Computed values

Within DFT (LDA), GeC (P3m1) (-4.5% biaxial strain in the (0001) plane, other dimensions held) is found to have a directionally averaged hole effective mass (harmonic mean) of 0.523 mₑ. Within MACE-MPA-0 (machine-learned potential), AuNiSnBi (P3m1) is found to have a cell volume per atom of 21.8 Å3/atom. La2AuGe3Si3 (Amm2) (at 2 GPa) was studied in DFT-PBEsol, where its cell parameter a equals 4.131 angstrom, its unit-cell edge length b equals 4.020 angstrom, its unit-cell parameter c equals 22.27 angstrom, its D_calc equals 6.977 g/cm3, its mean distance to the closest neighbouring atom equals 2.564 angstrom and its distance from silicon to the closest atom in its first coordination shell equals 2.382 angstrom. hexagonal YAlO3 (P6_3/mmc) was studied in LAK (remark: doubtful: it includes the strain energy of another functional's geometry), where its E − E(Pm-3m) equals -21.63 meV per atom. A two-dimensional crystal of WMoSe4 was studied in DFT-PBE, where its IP equals 5.18 eV. Within DFT-PBE, TiMg (Pm-3m) is found to have a cell volume per atom of 18.9 Å3/atom. Within PET-OMat-S (machine-learned potential), Ga2NP (P3m1) is found to have an E_form of -0.21 eV atom⁻¹. Within MACE-MPA-0 (machine-learned potential), Li3Ga (Fm-3m) (on the lattice of Li3Ag) is found to have a polycrystalline shear modulus in the Voigt-Reuss-Hill approximation of 14.00 GPa, a Hill-averaged Young's modulus of 33.76 GPa, a C11 of 26.75 GPa, a C12 of 15.34 GPa, a C44 of 25.12 GPa and a ν (Hill average) of 0.206.